Calculated properties

We ran DFT-r2SCAN on Pd8V2Ta (space group C2/m) and found that its computed energy gap is 0.00 eV.
When Au2CdI4 (space group I-4) is calculated with DFT-HSE06, the computed energy gap is 1.94 eV.
When UO5As (space group C2/c) is calculated with DFT-HSE06, the computed energy gap is 3.75 eV.
We ran r2SCAN+rVV10 on CdK3Rb3Br8 (space group R-3m) and found that its computed energy gap is 3.96 eV.
When Au8Ag2Cr (space group P-1) is calculated with DFT-HSE06, the computed energy gap is 0.00 eV.
When C5H10Cl2CuN4 (space group P-1) is calculated with DFT-HSE06, the computed energy gap is 3.13 eV.
We ran DFT-HSE06 on Cd2Ge2As3P (space group C2) and found that its computed energy gap is 0.82 eV.
We ran DFT-HSE06 on CsKHg2Sb2 (space group P-3m1) and found that its computed energy gap is 0.00 eV.